r²SCAN gives Au migration by the vacancy mechanism in TaN (P-62m) (on Ta's site, paired with a vacancy of Ta) (remark: not checked against measurements; activation energies built on it missed their lab check) a migration barrier Em (∥ [001]) of 4.16 eV, an upper bound on the barrier to 3D long-range migration, Em of 6.15 eV and an energy of the highest solute–vacancy exchange transition state above the lowest-energy solute–vacancy pair of 4.16 eV.

r²SCAN predicts that diffusion of the interstitial O along the coincidence interface of Si-terminated NiSi2(111) with Si-terminated 3C-SiC(111) (matched at 9:13 surface cells, rotated by 13.9°, SiC strained by 2.9% and 2.9%) (remark: this method missed its lab check; an idealized interface) has a [-101] migration barrier of 1.98 eV, a [1-21] migration barrier of 1.98 eV, a migration barrier along the easiest direction, referenced to bulk of 1.02 eV and a migration barrier in the easiest direction minus the bulk's, plus the segregation energy of -1.28 eV.

optB86b-vdW on r2SCAN geometries gives vacancy-assisted indium migration in cubic PtAl2 (Fm-3m) (substitutional on the Al site, paired with V_Al) (remark: not checked against measurements; activation energies built on it missed their lab check) a barrier to long-range 3D migration of 0.91 eV and an energy of the highest solute–vacancy exchange transition state above the lowest-energy solute–vacancy pair of 0.63 eV.

GGA-PBEsol predicts that bromine interstitial migration in sphalerite (ZnS) (path: the lowest for long-range travel, charge +1) (remark: not checked against measurements) has a migration energy ΔEm of 0.77 eV, an activation volume for migration (positive when the barrier increases with pressure) of -1.5 Å³, a strain derivative of the migration barrier for biaxial strain in the (001) plane (tensile positive), minimum over orientations of -26 meV/%, a biaxial strain sensitivity of the activation energy for migration, (001) plane, tension positive, signed maximum over orientations of 68 meV/%, a smallest signed change in migration barrier per unit tensile strain over all orientations, uniaxial stress along [110] of -16 meV/% and a highest change in migration barrier per unit tensile strain over all orientations, uniaxial stress along [110] of 37 meV/%.

r²SCAN gives Bi migration by the vacancy mechanism in Ni2Al3 (P-3m1) (starting from Bi on Ni's site and a vacancy of Ni, whose lowest pair has Bi moved to Al's site) (remark: not checked against measurements; an upper bound; activation energies built on it missed their lab check) an Em in the (001) plane of 3.29 eV, an upper bound on the barrier to 3D long-range migration, Em of 3.92 eV and an energy of the highest solute–vacancy exchange transition state above the lowest-energy solute–vacancy pair of 2.93 eV.

r²SCAN predicts that vacancy-assisted tin migration in trigonal W2C (P-31m) (substitutional on the W site, paired with V_W) (remark: not checked against measurements; activation energies built on it missed their lab check) has an Em in the (001) plane of 3.72 eV, an upper bound on the barrier to 3D long-range migration, Em of 4.05 eV and an energy of the highest solute–vacancy exchange transition state above the lowest-energy solute–vacancy pair of 3.72 eV.

GGA-PBEsol gives diffusion of the pair of substitutional W and a vacancy on Ni sites along the (110) twin boundary in MnP-type NiSi (remark: not checked against measurements) a [001] migration barrier of 2.29 eV, a [1-10] migration barrier of 2.29 eV, a migration barrier along the easiest direction, referenced to bulk of 0.26 eV and a migration barrier in the easiest direction minus the bulk's, plus the segregation energy of -0.66 eV.

RPBE on r2SCAN geometries predicts that vacancy-assisted zinc migration in orthorhombic TiSi2 (Cmcm) (Si-site substitution plus Si vacancy, a < c < b cell convention) (remark: not checked against measurements; activation energies built on it missed their lab check) has a migration barrier Em (∥ [100]) of 0.73 eV, an in-plane (010) migration barrier, upper bound of 0.75 eV, an upper bound on the barrier to 3D long-range migration, Em of 1.86 eV and an energy of the highest solute–vacancy exchange transition state above the lowest-energy solute–vacancy pair of 0.57 eV.

r²SCAN gives diffusion of the pair of substitutional Ni and a vacancy on Si sites in bulk C11b MoSi2 (remark: not checked against measurements) an activation barrier for migration of 0.51 eV.

r²SCAN gives diffusion of the interstitial F along the coherent interface of C54 TiSi2(001) with O-terminated α-quartz SiO2(0001) (1:1 surface cell match, 0.1° rotation, SiO2 strained by -2.9% and -3.4%, a < b < c setting) (remark: this method missed its lab check; an idealized interface) a [110] migration barrier of 1.70 eV and an in-plane hopping barrier perpendicular to [110] of 1.70 eV.

PBEsol on r2SCAN geometries predicts that vacancy-assisted scandium migration in hexagonal WC (P-6m2) (substitutional on the W site, paired with V_W) (remark: not checked against measurements; activation energies built on it missed their lab check) has an Em in the (001) plane of 3.96 eV, an upper bound on the barrier to 3D long-range migration, Em of 4.04 eV and an energy of the highest solute–vacancy exchange transition state above the lowest-energy solute–vacancy pair of 1.48 eV.

PBEsol on r2SCAN geometries predicts that vacancy-assisted aluminum migration in orthorhombic ZrSi2 (Cmcm) (on Si's site, paired with a Si vacancy, axes c < a < b) (remark: not checked against measurements; activation energies built on it missed their lab check) has a migration barrier Em (∥ [001]) of 1.16 eV, an in-plane (010) migration barrier, upper bound of 1.17 eV, an upper bound on the barrier to 3D long-range migration, Em of 2.01 eV and an energy of the highest solute–vacancy exchange transition state above the lowest-energy solute–vacancy pair of 0.85 eV.

GGA-PBEsol predicts that Au migration by the interstitial mechanism in BN (F-43m) (path: the lowest for long-range travel, charge +1) (remark: not checked against measurements) has a migration energy ΔEm of 3.67 eV, an activation volume for migration (positive when the barrier increases with pressure) of 2.6 Å³, a strain derivative of the migration barrier for biaxial strain in the (001) plane (tensile positive), minimum over orientations of -119 meV/%, a biaxial strain sensitivity of the activation energy for migration, (001) plane, tension positive, signed maximum over orientations of -64 meV/%, a smallest signed change in migration barrier per unit tensile strain over all orientations, uniaxial stress along [110] of -291 meV/% and a highest change in migration barrier per unit tensile strain over all orientations, uniaxial stress along [110] of 226 meV/%.

r²SCAN gives iron interstitial migration in zircon-type ZrSiO4 (path: the lowest for long-range travel along one line, charge +3) (remark: not checked against measurements) a migration energy ΔEm of 0.32 eV and an activation volume for migration (positive when the barrier increases with pressure) of 1.0 Å³.

optB86b-vdW on r2SCAN geometries gives vacancy-assisted potassium migration in cubic RuAl (Pm-3m) (substitutional on the Ru site, paired with V_Ru) (remark: not checked against measurements; an upper bound; activation energies built on it missed their lab check) a barrier to long-range 3D migration of 2.38 eV and an energy of the highest solute–vacancy exchange transition state above the lowest-energy solute–vacancy pair of 0.46 eV.

HSE06 on r2SCAN geometries predicts that vacancy-assisted titanium migration in hexagonal ZrB2 (P6/mmm) (substitutional on the Zr site, paired with V_Zr) (remark: not checked against measurements; a hybrid on so coarse a k-mesh is unreliable in a metal; activation energies built on it missed their lab check) has an Em in the (001) plane of 6.01 eV.

PBEsol on r2SCAN geometries gives rhodium interstitial migration in cubic W (Pm-3n) (remark: not checked against measurements; activation energies built on it missed their lab check) a barrier to long-range 3D migration of 0.42 eV.

optB86b-vdW on r2SCAN geometries gives vacancy-assisted gallium migration in trigonal Ta2C (P-3m1) (substitutional on the Ta site, paired with V_Ta) (remark: not checked against measurements; activation energies built on it missed their lab check) an Em in the (001) plane of 3.47 eV, an upper bound on the barrier to 3D long-range migration, Em of 5.32 eV and an energy of the highest solute–vacancy exchange transition state above the lowest-energy solute–vacancy pair of 3.47 eV.

RPBE on r2SCAN geometries predicts that gallium interstitial migration in orthorhombic Ni2Si (Pnma) (lattice parameters b < a < c) (remark: not checked against measurements; a lower path may be missing) has a migration barrier Em (∥ [010]) of 1.08 eV, a barrier to long-range 3D migration of 1.27 eV, a dissolution energy of Ga at the rate-limiting saddle point (reference: bulk gallium) of 4.44 eV and a diffusion barrier between interstitial sites, excluding paths that rest on a host atom's site of 0.50 eV.

r²SCAN predicts that Pd migration by the interstitial mechanism in HfC (Fm-3m) (remark: not checked against measurements) has a barrier to long-range 3D migration of 1.98 eV, a dissolution energy of Pd at the rate-limiting saddle point (reference: bulk palladium) of 9.09 eV, a ΔE (true interstitial − most stable form, on a host atom's site) of 1.26 eV and a diffusion barrier between interstitial sites, excluding paths that rest on a host atom's site of 0.73 eV.

optB86b-vdW on r2SCAN geometries predicts that vacancy-assisted tantalum migration in tetragonal Ru2Al3 (I4/mmm) (substitutional on the Al site, paired with V_Al) (remark: not checked against measurements; a lower, disordered structure isn't counted; activation energies built on it missed their lab check) has an Em in the (001) plane of 1.40 eV, an upper bound on the barrier to 3D long-range migration, Em of 3.81 eV and an energy of the highest solute–vacancy exchange transition state above the lowest-energy solute–vacancy pair of 1.40 eV.

PBEsol on r2SCAN geometries gives Mo migration by the vacancy mechanism in ScAl (Pm-3m) (on Al's site, paired with a vacancy of Al) (remark: not checked against measurements; the whole cell distorts, so it may depend on the cell's size; an upper bound; activation energies built on it missed their lab check) a barrier to long-range 3D migration of 2.76 eV and an energy of the highest solute–vacancy exchange transition state above the lowest-energy solute–vacancy pair of 2.58 eV.

optB86b-vdW on r2SCAN geometries gives Cr migration by the interstitial mechanism in Ti (P63/mmc) (remark: not checked against measurements; a lower path may be missing; activation energies built on it missed their lab check) a migration barrier Em (∥ [001]) of 0.15 eV.

RPBE on r2SCAN geometries gives vacancy-assisted gallium migration in cubic Ta (Im-3m) (substitutional on the Ta site, paired with V_Ta) (remark: not checked against measurements) a barrier to long-range 3D migration of 0.86 eV, an energy of the highest solute–vacancy exchange transition state above the lowest-energy solute–vacancy pair of 0.61 eV and a binding energy of the solute–vacancy pair (positive values mean binding) of 0.41 eV.

RPBE on r2SCAN geometries predicts that Sb migration by the vacancy mechanism in HfN (Fm-3m) (on Hf's site, paired with a vacancy of Hf) (remark: not checked against measurements; activation energies built on it missed their lab check) has a barrier to long-range 3D migration of 4.10 eV and an energy of the highest solute–vacancy exchange transition state above the lowest-energy solute–vacancy pair of 4.16 eV.

PBEsol on r2SCAN geometries predicts that vacancy-assisted rhenium migration in cubic ZrC (Fm-3m) (substitutional on the Zr site, paired with V_Zr) (remark: not checked against measurements; a lower path may be missing; activation energies built on it missed their lab check) has a barrier to long-range 3D migration of 5.17 eV and an energy of the highest solute–vacancy exchange transition state above the lowest-energy solute–vacancy pair of 5.17 eV.

PBEsol on r2SCAN geometries gives Cr migration by the interstitial mechanism in NiSi2 (Fm-3m) (remark: not checked against measurements) a barrier to long-range 3D migration of 4.84 eV and a dissolution energy of Cr at the rate-limiting saddle point (reference: bulk chromium) of 4.63 eV.

PBEsol on r2SCAN geometries predicts that Mg migration by the interstitial mechanism in Ti2AlC (P63/mmc) (remark: not checked against measurements) has an Em in the (001) plane of 0.19 eV, an upper bound on the barrier to 3D long-range migration, Em of 7.46 eV and a dissolution energy of Mg at the rate-limiting saddle point (reference: bulk magnesium) of 2.15 eV.

GGA-PBEsol predicts that diffusion of the interstitial O along the coincidence interface of C54 TiSi2(001) with N-terminated TiN(111) (7:19 surface cell match, 4.2° rotation, TiN strained by -3.1% and -3.6%, a < b < c setting) (remark: the same calculation in r2SCAN missed its lab check; an idealized interface; some host atoms leave their sites in the lowest form) has a [110] migration barrier of 1.26 eV, an in-plane hopping barrier perpendicular to [110] of 1.26 eV, a migration barrier along the easiest direction, referenced to bulk of 0.90 eV and a migration barrier in the easiest direction minus the bulk's, plus the segregation energy of -1.54 eV.

PBEsol on r2SCAN geometries gives vacancy-assisted lithium migration in cubic Nb (Im-3m) (substitutional on the Nb site, paired with V_Nb) (remark: not checked against measurements) a barrier to long-range 3D migration of 0.62 eV, an energy of the highest solute–vacancy exchange transition state above the lowest-energy solute–vacancy pair of 0.32 eV and a binding energy of the solute–vacancy pair (positive values mean binding) of 0.23 eV.

GGA-PBEsol predicts that diffusion of the O vacancy along the Σ3 (112)[1-10] symmetric tilt grain boundary in rock-salt MgO (charge 0) (remark: the same calculation in r2SCAN missed its lab check) has a [1-10] migration barrier of 2.40 eV and a [11-1] migration barrier of 2.40 eV.

RPBE on r2SCAN geometries gives vacancy-assisted chromium migration in tetragonal Ti2N (P42/mnm) (substitutional on the Ti site, paired with V_Ti) (remark: not checked against measurements; activation energies built on it missed their lab check) an Em in the (001) plane of 2.32 eV, an upper bound on the barrier to 3D long-range migration, Em of 2.32 eV and an energy of the highest solute–vacancy exchange transition state above the lowest-energy solute–vacancy pair of 2.32 eV.